According to PBE, ordered CuMnAs0.5Sb0.5 [P21/m] (uniaxial strain ∥ [100]: -4.5%, transverse dimensions constant) has a nearest-neighbor distance averaged over all atoms of 2.499 angstrom, a smallest first-neighbour distance of antimony of 2.606 angstrom and a largest Sb–ligand distance in the first coordination shell of 2.949 angstrom.
At the LDA level, NbTiN2 [P2/m] (under biaxial strain of +1.6% in the (001) plane, other dimensions fixed) shows a nearest-neighbor distance averaged over all atoms of 2.129 angstrom, a smallest first-neighbour distance of titanium of 2.095 angstrom and a largest Ti–ligand distance in the first coordination shell of 2.178 angstrom.
At the PBE level, V3Sn [P63/mmc] (on the lattice of Mn3Sn) shows a nearest-neighbor distance averaged over all atoms of 2.563 angstrom and a ⟨dNN⟩ (V site, 12-fold coordination) of 2.685 angstrom.
According to PBE+D3(BJ), GaCuO2 [P3m1] (under biaxial strain of +1% in the (0001) plane, other dimensions fixed) has a nearest-neighbor distance averaged over all atoms of 1.934 angstrom, a smallest first-neighbour distance of copper of 1.874 angstrom and a largest Cu–ligand distance in the first coordination shell of 2.111 angstrom.
At the PBEsol level, trigonal Te (uniaxial strain ∥ [11-20]: +1.6%, transverse dimensions constant) shows a nearest-neighbor distance averaged over all atoms of 2.898 angstrom, a smallest first-neighbour distance of tellurium of 2.898 angstrom and a largest Te–ligand distance in the first coordination shell of 2.900 angstrom.
At the PBEsol level, Cr2Ta5WN8 [Cm] (in the unit cell of WMo5Cr2N8) shows a nearest-neighbor distance averaged over all atoms of 2.098 angstrom and a ⟨dNN⟩ (Ta site, 6-fold coordination) of 2.141 angstrom.
At the PBE level, HfZr3N4 [Cmmm] (+1.6% biaxial strain in the (010) plane, other dimensions held) shows a nearest-neighbor distance averaged over all atoms of 2.281 angstrom, a smallest first-neighbour distance of zirconium of 2.292 angstrom and a largest Zr–ligand distance in the first coordination shell of 2.367 angstrom.
According to PBEsol, GaAl2B2N5 [Cm] (+2% uniaxial strain along [001], other dimensions held) has a nearest-neighbor distance averaged over all atoms of 1.697 angstrom, a smallest first-neighbour distance of nitrogen of 1.572 angstrom and a largest N–ligand distance in the first coordination shell of 1.930 angstrom.
According to PBEsol, BiLiO3 [R3c] (in the unit cell of LiNbO3) has a nearest-neighbor distance averaged over all atoms of 1.944 angstrom and a ⟨dNN⟩ (Bi site, 6-fold coordination) of 2.093 angstrom.
At the PBE+D3(BJ) level, CdI2-type VTe2 (uniaxial strain ∥ [0001]: +3%, transverse dimensions constant) shows a nearest-neighbor distance averaged over all atoms of 2.683 angstrom, a smallest first-neighbour distance of tellurium of 2.683 angstrom and a largest Te–ligand distance in the first coordination shell of 2.683 angstrom.
At the PBEsol level, a 2D sheet of W2HfS3Se3 shows a nearest-neighbor distance averaged over all atoms of 2.458 angstrom, a distance between the outermost atomic planes of 3.507 angstrom, a lattice parameter a of 3.309 angstrom, a lattice parameter b of 17.28 angstrom and a ⟨dNN⟩ (Hf site, 6-fold coordination) of 2.573 angstrom.
At the PBEsol level, perovskite-type NbRbO3 [Amm2] (uniaxial strain ∥ [001]: +2.4%, transverse dimensions constant) shows a nearest-neighbor distance averaged over all atoms of 2.082 angstrom and a largest O–ligand distance in the first coordination shell of 2.009 angstrom.
According to PBE, ordered Ge0.125Si0.875 [I-42m] (in the unit cell of SnSi7) has a nearest-neighbor distance averaged over all atoms of 2.419 angstrom and a ⟨dNN⟩ (Ge site, 4-fold coordination) of 2.465 angstrom.
At the PBEsol level, PdNa2C2 [P-3m1] (under biaxial strain of +2% in the (0001) plane, other dimensions fixed) shows a nearest-neighbor distance averaged over all atoms of 1.973 angstrom, a smallest first-neighbour distance of palladium of 1.970 angstrom and a largest Pd–ligand distance in the first coordination shell of 1.970 angstrom.
At the PBEsol level, FeSi [P213] (in the unit cell of RuSi) shows a nearest-neighbor distance averaged over all atoms of 2.341 angstrom and a ⟨dNN⟩ (Fe site, 13-fold coordination) of 2.683 angstrom.
According to PBEsol, a sheet of GeBi2Te4 (+2% uniaxial strain along a shortest lattice vector, other dimensions held) has a nearest-neighbor distance averaged over all atoms of 3.002 angstrom, a distance between the outermost atomic planes of 10.83 angstrom, a smallest first-neighbour distance of tellurium of 2.969 angstrom and a largest Te–ligand distance in the first coordination shell of 3.241 angstrom.